Calculated properties

open-framework elemental silicon (Si24), +0.8% uniaxial strain along [001] | DFT-PBEsol (remark: doubtful: the result may have an error that comes from the set-up or the analysis) | me* 0.28 m_e [measured: unstrained Si (phase not stated): electron mass = 0.19 m_e (light electrons (smaller of two masses))]
Ga5Co6Ge (Cmmm), no spin | DFT (LDA) (remark: doubtful: it includes the strain energy of another functional's geometry) | total energy with respect to the ferromagnetically initialised solution 1.35 meV per Co atom
ScNi2 (Fd-3m), +1% uniaxial strain along [001] | DFT-HSE06 | calculated electronic band gap 0.00 eV
Ca4N2BrI (R-3m) | DFT-PBEsol | Debye temperature from elastic constants 371.3 K
Zn3CdSe3Te (R3m) | evGW0@r2SCAN | calculated electronic band gap 1.91 eV
Hg2ZnSSe2 (P3m1) | DFT-PBEsol | density of electronic states g(E) within roughly 0.2 eV on either side of the Fermi level 0.428 states/eV per atom
MoMnFeZn (F-43m), -1.5% biaxial strain in the (001) plane | DFT-PBEsol | net spin moment 0.22 μB per atom
Al4Cu2Pt (C2/m), on the lattice of CoCu2Al4 | MS0 | calculated electronic band gap 0.00 eV
PtLa2Ba (R-3m) | vdW-DF-cx | mean atomic volume 36.8 A^3/atom
SnSc2ZnO6 (R3), on the lattice of ZnIn2SnO6 | HSE06+BSE | reflectivity at 589 nm 13.09 %
Zr3CaSrO8 (Cm) | DFT-PBEsol (remark: doubtful) | reciprocal of the direction-averaged inverse hole effective mass 2.068 m_e
Ni9PtFe2 (Cmmm) | DFT-PBEsol | unit cell dimension a 5.003 Å | cell length b 15.00 Å | unit cell dimension c 3.507 Å | D_calc 10.53 g/cc | average nearest-neighbor distance 2.447 Å | shortest Pt–neighbor distance in the first coordination shell 2.501 Å
V2WHfSi4 (Pmm2) | DFT-r2SCAN | mean atomic volume 14.6 A^3/atom
Ga2Ti2O7 (C2/m) | DFT-HSE06 | mean atomic volume 12.0 A^3/atom
AlScY6N8 (P2/m) | GW (G₀W₀@HSE06) | strong-absorption onset (α = 10 μm⁻¹) 2.049 eV | reflectivity at 589 nm 29.42 % | n(589 nm) 3.273 | extinction coefficient k at 589 nm 0.538 | n(193 nm) 2.593 | extinction coefficient k at 193 nm 1.086
Zn6IrCdBa (P3m1) | BEEF-vdW | density of electronic states g(E) within roughly 0.2 eV on either side of the Fermi level 0.434 states/eV per atom